Calculations on a film, in (110) orientation, of HfAuCuIn (about 9 Å thick, with Ag for the outermost Cu) with r2SCAN meta-GGA yield a density of states N(E) averaged over approximately E_F ± 0.2 eV of 0.425 states/eV per atom. With DFT (PBEsol), we obtain for neutral carbon in an interstitial position in orthorhombic Ca6Zn5Sn [No. 71] (24-atom cell, from the pure elements) an E_f of 1.1 eV. With MS0, we obtain for a (11-20)-oriented trigonal Cs2NaMnH6 surface [No. 164] (6.2 Å film) an electron affinity of 1.1 eV. Calculations on bromine-site tellurium in monoclinic CuH6N2Br [No. 15] (16.7% Te) with HSE06+D3(BJ) yield a calculated widest DOS gap near the Fermi level E_F of 2.253 eV, a calculated electronic gap between occupied and empty levels of 0.874 eV, a total spin magnetic moment of the cell of 1 μB and a largest local spin magnetic moment μ_spin of 0.295 μB. Calculations on a (100)-oriented tetragonal ordered In0.8Al0.2N surface [No. 119] (3.4 Å film) with HSE06 hybrid DFT (remark: doubtful: the cells may differ in a second way, such as a distortion that only some of them made, so their differences needn't come from the stated change) yield a calculated band gap of 1.9 eV. With HSEsol+SOC, we obtain for a (100)-oriented monoclinic SrReO3 surface [No. 12] (12.3 Å film) an electron affinity of 2.2 eV. With r2SCAN+SOC, we obtain for Se substituting for S (site 1 of 4) in In3GaS4 [P2/m] (1 in 16) (remark: doubtful: it includes the strain energy of another functional's geometry) a ΔE_sub of 0.2 eV. Calculations on a film, in (101) orientation, of NbPd (about 9 Å thick ({111} on the underlying cubic axes), with Ta for the outermost Nb) with SCAN+rVV10 yield a calculated band gap of 0.0 eV.